Calculated properties

crystal, space group, case, lab value, method, remark, result
ordered Si2.5Ge0.5C2, Cm, "V_Si^{0} defect (site 3 of 5), 30-site supercell, all Δμ = 0 relative to the elemental phases", -, PET-OMat-S (machine-learned potential), -, formation energy 4.55 eV
ordered W0.8Mo0.2C, Cm, "V_C^{0} defect (site 5 of 5), 30-site supercell", -, DFT (PBEsol), -, average DOS within approximately ±0.4 eV of the Fermi level 0.253 states/eV per atom
C1 Hf1 N1 W1, P3m1, "V_N^{0} defect, 36-site supercell, all Δμ = 0 relative to the elemental phases", -, RPBE, doubtful: it includes the strain energy of another functional's geometry, formation energy 3.50 eV
2H-tungsten ditelluride, -, "2D sheet, thickness of 3 layers", -, PBE0@PBE, -, calculated smallest direct gap 2.195 eV
Mg1 S3 Zn2, P3m1, "(11-20) face, 3.9 Å slab", -, HSE06 hybrid DFT, -, calculated smallest direct gap 4.056 eV
ordered Sc0.5Al0.5N, P4/mmm, "(110) face, 6.5 Å slab", -, DFT (PBE), -, avg. NN distance rNN 2.078 angstrom; distance between the top and bottom atomic planes of the slab 4.409 angstrom; minimum interatomic distance 1.965 angstrom
B2 IrAl, Pm-3m, "(110) face, 8.5 Å slab", -, DFT (PBE), -, average DOS within approximately ±0.2 eV of the Fermi level 0.408 states/eV per atom
ordered Mg0.8Zn0.2O, R-3m, "Cu_Zn defect, 1 of 4 replaced", -, revPBE+D3(BJ), doubtful: it includes the strain energy of another functional's geometry, substitution energy 1.96 eV
tetragonal tin monoxide, -, "2D sheet, thickness of 2 layers", "SnO (P4/nmm): electron affinity 3.8 eV (printed film about 4 nm thick, UPS)", MS2, -, electron affinity χ 3.78 eV
ordered Sn0.5Ge0.5Te, Cm, "(010) face, 4.3 Å slab", -, HSE06@PBE, -, calculated smallest direct gap 1.079 eV
Al1 Cd1 In1 O4, R3m, -, -, MACE-MPA-0+D3(BJ) (machine-learned potential), -, lowest zone-center optical phonon frequency (negative if imaginary) 70.77 cm⁻¹
Hf3 S5 Te1, R3, "2D sheet, 1L", -, HSE06@PBE, -, calculated smallest direct gap 2.284 eV
ordered Sc0.5In0.5N, Cm, -, -, optB86b-vdW, -, electron effective mass 0.50 m_0
Al3 In3 O12 W1, R3, -, -, DFT (PBE), -, V/N 11.3 Å³/atom
ordered Ge0.8Si0.2, C2/m, "Si_i^{0} defect, 30-site supercell", -, DFT (PBE), -, calculated E_LUMO − E_HOMO 0.000 eV
ordered GeBiIn0.5Ga0.5Se4, -, 2D sheet, -, HSE06 hybrid DFT, -, calculated band gap 0.89 eV
Ge1 O4 Zr1, Cmmm, "(100) face, 13.1 Å slab", -, r2SCAN meta-GGA, -, avg. NN distance rNN 1.907 angstrom; distance between the top and bottom atomic planes of the slab 12.66 angstrom; minimum interatomic distance 1.780 angstrom
As1 Ba2 Br2 K1, Amm2, "Sr_Ba defect, 1 of 8 replaced", -, r2SCAN+D3(BJ), -, calculated largest eigenvalue gap in the neighborhood of the Fermi level 1.361 eV; calculated E_LUMO − E_HOMO 1.361 eV
CoPt2NiSi4, Pm, "neutral Co-on-Pt antisite (next to 2 Co, 2 Pt and 6 Si), 32-atom cell", -, r2SCAN meta-GGA, -, mean radial shift ⟨Δr⟩ of the defect's first neighbours (negative if inward) -0.072 angstrom; maximum host-atom displacement Δr_max 0.147 angstrom
La3ScGe4Si4, C222, -, -, PET-OMAD-S (machine-learned potential), doubtful: the cell and its end members may not have kept one structure, "energy of mixing ΔE_mix (reference states: LaGeSi and ScGeSi, both in space group I-4m2) 16.79 meV atom⁻¹"
Ag3 Cl4 Cu1, P-43m, -, -, DFT (PBE), -, "maximum zone-centre phonon frequency ω_max of the modelled cell 214.7 cm⁻¹; energy of mixing ΔE_mix (reference states: CuCl and AgCl, both in space group F-43m) 2.033 meV atom⁻¹"
S1 Se1 Zr1, P3m1, "2D sheet, thickness of 3 layers", -, DFT-LDA, doubtful, VBM depth below vacuum 5.99 eV
Ge3Si3SeN7, R3, far pair, -, DFT (PBEsol), -, a-axis length 9.680 angstrom; lattice parameter c 12.01 angstrom; shortest Se–Se distance 5.936 angstrom
Cu2Sb-type manganese aluminum germanide, -, "(100) face, 3.8 Å slab", -, DFT (PBE), doubtful: it includes the strain energy of another functional's geometry, surface energy γ 1.35 J/m2